* gas-phase abstraction Rh(C2H4)2(acac) + NH2 → Rh(CH3C(O)CHC(CH2)O)(C2H4)2 + NH3, acac: acetylacetonate: r²SCAN-D4//ωB97X-D3(BJ) (remark: the same calculation in ωB97M-V missed its lab check on transition metals' reaction enthalpies) enthalpy of reaction at 298 K -58.7 kJ/mol
* galena (PbS) (Fm-3m), W at the Pb position (WPb), μ<sub>i</sub> = μ<sub>i</sub>(pure element) for every species: r²SCAN+rVV10 with HSE06 band edges (remark: not checked against measurements) defect formation energy E^f for a mid-gap Fermi level 1.92 eV, most stable charge state with the Fermi level at midgap 3 e
* SiH2CH3 adsorbed on Si-terminated C54-TiSi2(111) precovered with 5.9 I per nm², 1.36 nm² cell: rev-vdW-DF2 (remark: the surface itself rearranges; the layer has a lower arrangement that the search missed) net adsorbate charge (Bader partitioning of the electron density) 0.12 e, Δφ on adsorption -0.23 eV, highest harmonic vibrational frequency of the adsorbate 3045 1/cm
* pristine (111) facet of Ir, ordered monolayer of the amine C12H27N (R-NH2 → RNH2*, R = dodecyl): optB88-vdW on rev-vdW-DF2 geometries (remark: this kind of calculation missed its lab check) energetically most favorable coverage on a per-molecule basis (out of 3.93, 4.49 and 5.24) 3.93 molecules/nm²
* cyclo[CCH<sub>2</sub>CHCHCCH<sub>2</sub>CHCH](ads) + O(ads) → cyclo[CCH<sub>2</sub>CHCHCCHCHCH](ads) + OH(ads) on Rh(100): RPBE//rev-vdW-DF2 (remark: a lower path, on which other bonds change too, may exist) E<sub>a</sub> relative to separately adsorbed reactants 1.07 eV
* bromellite (BeO), B at the Be position (BBe), overall spin moment 1 μB when the defect charge is -2, 0 μB when it is -3, metastable arrangement when it is -3: DD-r²SCAN (remark: it has rearranged away from the named sites; one charge is never the lowest (negative U); such values missed their lab check) vertical emission energy for radiative capture of an electron by the defect in charge state -2 0.08 eV, E<sub>opt</sub> (vertical), electron photoionization to the conduction band from charge -3 4.57 eV, vertical emission energy for radiative capture of a hole by the defect in charge state -3 7.14 eV, E<sub>opt</sub> (vertical), hole photoionization to the valence band from charge -2 11.63 eV
* amorphous-phase In<sub>2</sub>O<sub>3</sub>, O atom (bonded to 4 In; 2.94 Å from the defect) at an O vacancy holding one H (charge +1; as H on metal; the missing O was bonded to 4 In; nearest metals In at 1.9 Å, In at 2.2 Å, In at 2.2 Å, In at 2.7 Å and In at 3.4 Å): DFT (r2SCAN) (remark: such values missed their lab check; a learned potential made the glass) electric quadrupole coupling constant C_Q of the O-17 nucleus -1.14 MHz, electric-field-gradient (EFG) asymmetry η 0.81
* Al(CH<sub>3</sub>)<sub>2</sub>Cl* + CuI* → Al(CH<sub>3</sub>)<sub>2</sub>ClI* + Cu* reaction on η2-phase CuAl(001) (Al/Cu-terminated, b < c < a): RPBE//rev-vdW-DF2 (remark: no saddle was found on the path; further bonds break past the saddle) forward barrier on the proposed reaction coordinate, measured from the reactants adsorbed apart from each other 1.04 eV